{"compound": "NiPb3P4", "space_group": "I-42m", "method": "GGA-PBE", "second-order elastic constant C33 [GPa]": 71.56, "second-order elastic constant C44 [GPa]": 26.64}
{"compound": "Ba2TaSnO6", "space_group": "No. 123", "method": "GGA-PBEsol", "second-order elastic constant C33 [GPa]": 213.2, "second-order elastic constant C44 [GPa]": 66.97, "Poisson's ratio (Voigt–Reuss–Hill average)": 0.254}
{"compound": "NbNiSi", "space_group": "No. 131", "method": "GGA-PBE", "second-order elastic constant C33 [GPa]": 218.4, "second-order elastic constant C44 [GPa]": 24.71, "Poisson's ratio (Voigt–Reuss–Hill average)": 0.387, "longitudinal sound speed in the polycrystalline material [km/s]": 5.767, "aggregate shear-wave velocity V_S [km/s]": 2.480, "Debye temperature from elastic constants [K]": 333.4}
{"compound": "PbSn4SeTe4", "space_group": "No. 139", "method": "GGA-PBEsol", "second-order elastic constant C33 [GPa]": 132.3, "second-order elastic constant C44 [GPa]": 14.69, "Poisson's ratio (Voigt–Reuss–Hill average)": 0.258}
{"compound": "TaNb3N4", "space_group": "P-6m2", "method": "GGA-PBEsol", "second-order elastic constant C33 [GPa]": 666.8, "second-order elastic constant C44 [GPa]": 217.8}
{"compound": "BiSbSeTe2", "space_group": "No. 160", "method": "PBE+D3(BJ)", "second-order elastic constant C33 [GPa]": 50.53, "second-order elastic constant C44 [GPa]": 35.16}
{"compound": "In2PSb", "space_group": "P3m1", "method": "GGA-PBEsol", "second-order elastic constant C33 [GPa]": 103.3, "second-order elastic constant C44 [GPa]": 19.44}
{"compound": "BiSbSTe2", "space_group": "No. 160", "method": "PBE+D3(BJ)", "second-order elastic constant C33 [GPa]": 44.99, "second-order elastic constant C44 [GPa]": 28.18}
{"compound": "K5Sr2P3", "space_group": "No. 139", "method": "GGA-PBE", "second-order elastic constant C33 [GPa]": 32.87, "second-order elastic constant C44 [GPa]": 10.48, "max. Γ phonon freq. (computed cell) [cm-1]": 204.4, "Poisson's ratio (Voigt–Reuss–Hill average)": 0.254, "longitudinal sound speed in the polycrystalline material [km/s]": 3.974, "aggregate shear-wave velocity V_S [km/s]": 2.282}
{"compound": "SrAgCoAs2", "space_group": "No. 129", "method": "GGA-PBE", "second-order elastic constant C33 [GPa]": 130.0, "second-order elastic constant C44 [GPa]": 45.26}
{"compound": "TiTaSi2", "space_group": "No. 187", "method": "GGA-PBEsol", "second-order elastic constant C33 [GPa]": 352.7, "second-order elastic constant C44 [GPa]": 123.8, "Poisson's ratio (Voigt–Reuss–Hill average)": 0.328}
{"compound": "RbKSn2O3", "space_group": "No. 166", "method": "PBE+D3(BJ)", "second-order elastic constant C33 [GPa]": 56.61, "second-order elastic constant C44 [GPa]": 9.22, "max. Γ phonon freq. (computed cell) [cm-1]": 642.7, "Poisson's ratio (Voigt–Reuss–Hill average)": 0.239, "longitudinal sound speed in the polycrystalline material [km/s]": 3.590, "aggregate shear-wave velocity V_S [km/s]": 2.102}
{"compound": "Be5Hf", "space_group": "P6/mmm", "method": "r²SCAN", "second-order elastic constant C33 [GPa]": 298.3, "second-order elastic constant C44 [GPa]": 175.2, "Poisson's ratio (Voigt–Reuss–Hill average)": 0.133, "longitudinal sound speed in the polycrystalline material [km/s]": 7.096, "aggregate shear-wave velocity V_S [km/s]": 4.616, "Debye temperature from elastic constants [K]": 696.7}
{"compound": "Cs2FI", "space_group": "P4/mbm", "method": "GGA-PBE", "second-order elastic constant C33 [GPa]": 31.19, "second-order elastic constant C44 [GPa]": 3.47}
{"compound": "Fe2CoNi", "space_group": "P4/mmm", "method": "GGA-PBE", "second-order elastic constant C33 [GPa]": 213.6, "second-order elastic constant C44 [GPa]": 105.6, "largest local spin magnetic moment μ_spin [μ_B]": 2.743}
{"compound": "Li2MgBi", "space_group": "No. 123", "method": "r²SCAN", "second-order elastic constant C33 [GPa]": 62.00, "second-order elastic constant C44 [GPa]": 24.22, "Poisson's ratio (Voigt–Reuss–Hill average)": 0.160, "longitudinal sound speed in the polycrystalline material [km/s]": 3.823, "aggregate shear-wave velocity V_S [km/s]": 2.432, "Debye temperature from elastic constants [K]": 288.8}